We ran PBE+D3(BJ) on a freestanding sheet of 2H-VS$_2$ (2-layer) and found that its density of states within about 0.2 eV of the Fermi level is 0.352 states/eV per atom, its spin polarisation near the Fermi level is -23.10 % and its largest spin moment on one atom is 0.790 μB.

We ran PET-MAD-S 1.6+D3(BJ) (machine-learned potential) on Hg$_4$CdSe$_4$Te (Imm2) and found that its volume is 30.2 Å³ per atom.

Measurements on SiO2 (amorphous) find an ionisation energy of 9.4 eV. We ran PBE+D3 on the (001) surface of α-cristobalite SiO2 (P41212) (5.3 Å film) and found that its ionization energy is 7.50 eV.

We ran GGA-PBE on the (10-10) surface of Ge3Sn (P-3m1) (14.4 Å film, hydrogen-capped) and found that its ionization energy is 4.21 eV.